Calculated properties

formula & space group & case & method & remark & total energy with respect to the P42/mnm structure [meV/atom] \\
\hline
dry ice (CO$_2$) & - & - & MACE-MPA-0+D3(BJ) (machine-learned potential) & - & -6.00 \\
wurtzite HgTe & P6$_3$mc, #186 & - & WC & doubtful: it includes the strain energy of another functional's geometry & -36.47 \\
zinc-blende BeO & - & - & TPSS & doubtful: it includes the strain energy of another functional's geometry & -11.95 \\
CSe2 & P42/mnm & started as P41212 & RPA@r²SCAN & - & -23.22 \\